Computed values

compound & symmetry & case & method & remark & result \\
\hline
VSiC$_{2}$ & P3m1, No. 156 & - & DFT (PBEsol) & - & crystallographic density D$_{x}$ 3.944 g/cm3; average nearest-neighbor distance 1.900 Å; unit cell dimension a 3.111 Å; lattice parameter c 10.35 Å; ⟨d⟩ from the V site to its 4 NNs 1.941 Å \\
HgPbSe$_{2}$ & P4/mmm, No. 123 & - & PET-MAD-S 1.6 (machine-learned potential) & without LO-TO splitting & ω$_{max}$(Γ) 116 1/cm \\
MoRu & P$\bar{6}$m2, No. 187 & +2% [11$\bar{2}$0] uniaxial strain & DFT (PBE) & - & average volume per atom 14.9 A^3/atom \\
potassium hexahydridoplatinate (K$_{2}$PtH$_{6}$) & Fm$\bar{3}$m, No. 225 & - & DFT (PBEsol) & - & ε(0) 5.6 \\